Q: What does r²SCAN give for rhombohedral IrNi3V4 (space group R-3m, no. 166) (at 6 GPa)?
A: The net magnetic moment is 0.29 μB per atom.

Task: estimate the PET-OMat-S (machine-learned potential) result for tetragonal GeTaV (space group I4/mmm, no. 139) (remark: doubtful: the cell is unstable against strain in DFT).
Answer: elastic constant C11 121.4 GPa, elastic constant C12 177.8 GPa, elastic constant C13 117.1 GPa, elastic constant C33 282.3 GPa and elastic constant C44 24.24 GPa

Q: What does PET-OMat-S+D3(BJ) (machine-learned potential) give for tetragonal AgIn2LiTe4 (space group I-4, no. 82)?
A: The volume is 32.7 Å³ per atom.

Q: What does PBEsol+DMFT give for Sc2TiAs3 (space group P-3m1)?
A: The calculated band gap is 0.00 eV.